crystal; symmetry; method; result
triclinic copper(II) hexafluoroantimonate; P-1, No. 2; r2SCAN+U+rVV10; "magnitude of CQ(Sb) 73.1 MHz; highest Sb NQR frequency 21.7 MHz"
orthorhombic CuBiLa2Se5; Cmc21, No. 36; r2SCAN+rVV10; "magnitude of CQ(Cu) 22.0 MHz; highest Cu NQR frequency 11.2 MHz"
rhombohedral SnInNi3Se2; R-3m, No. 166; r2SCAN; "magnitude of CQ(In) 392 MHz; highest In NQR frequency 65.3 MHz; main component Vzz of the EFG tensor at Sn 36.5 ×10²¹ V/m²; quadrupole asymmetry parameter for tin 0.00; main component Vzz of the EFG tensor at Se -0.46 ×10²¹ V/m²; quadrupole asymmetry parameter for selenium 0.00"
Ni2Ru2Ir5; P-1; r2SCAN; "magnitude of CQ(Ru) 27.1 MHz; highest Ru NQR frequency 8.08 MHz"
tetragonal BaNa2SiO4; I-42m, No. 121; r2SCAN; "magnitude of CQ(Ba) 50.7 MHz; highest Ba NQR frequency 25.4 MHz; main component Vzz of the EFG tensor at Si 0.32 ×10²¹ V/m²; quadrupole asymmetry parameter for silicon 0.00; main component Vzz of the EFG tensor at O 3.87 ×10²¹ V/m²; quadrupole asymmetry parameter for oxygen 0.35"
trigonal Cr2GdCsO8; P-3m1, No. 164; r2SCAN; "magnitude of CQ(Gd) 266 MHz; highest Gd NQR frequency 133 MHz; main component Vzz of the EFG tensor at Cr -0.47 ×10²¹ V/m²; quadrupole asymmetry parameter for chromium 0.00; magnitude of CQ(Cr) 1.69 MHz; highest Cr NQR frequency 0.847 MHz"
hexagonal GaCrTiC; P-6m2, No. 187; r2SCAN; "magnitude of CQ(Cr) 3.59 MHz; highest Cr NQR frequency 1.80 MHz; main component Vzz of the EFG tensor at C 0.17 ×10²¹ V/m²; quadrupole asymmetry parameter for carbon 0.00"
VMoP2; P-3m1; r2SCAN; "magnitude of CQ(Mo) 1.93 MHz; highest Mo NQR frequency 0.578 MHz; main component Vzz of the EFG tensor at P -2.13 ×10²¹ V/m²; quadrupole asymmetry parameter for phosphorus 0.00"
monoclinic HgBaCsBr5; C2/c, No. 15; r2SCAN+rVV10; "magnitude of CQ(Ba) 63.1 MHz; highest Ba NQR frequency 31.8 MHz"
trigonal Nb3Sr2KO9; P-3m1, No. 164; r2SCAN; "magnitude of CQ(Sr) 5.12 MHz; highest Sr NQR frequency 0.854 MHz"
monoclinic ZnCuCa3; C2/m, No. 12; r2SCAN; "magnitude of CQ(Zn) 4.24 MHz; highest Zn NQR frequency 1.21 MHz"
orthorhombic PbCd2Cs4Ge; Amm2, No. 38; r2SCAN; "magnitude of CQ(Ge) 13.7 MHz; highest Ge NQR frequency 2.28 MHz"
tetragonal Pd4Sr2GeSb3; P-4m2, No. 115; r2SCAN; "magnitude of CQ(Ge) 49.0 MHz; highest Ge NQR frequency 8.17 MHz"
monoclinic Mn9Mo2Sc; C2, No. 5; r2SCAN; "magnitude of CQ(Mo) 1.51 MHz; highest Mo NQR frequency 0.412 MHz"
triclinic KI4Br; P-1, No. 2; r2SCAN+rVV10; "magnitude of CQ(Br) 221 MHz; highest Br NQR frequency 116 MHz"
tetragonal Ga2Ir2CoTi2Mg; P-4m2, No. 115; r2SCAN; "magnitude of CQ(Ti) 5.70 MHz; highest Ti NQR frequency 1.15 MHz; main component Vzz of the EFG tensor at Co 1.21 ×10²¹ V/m²; quadrupole asymmetry parameter for cobalt 0.00; magnitude of CQ(Co) 12.3 MHz; highest Co NQR frequency 2.64 MHz"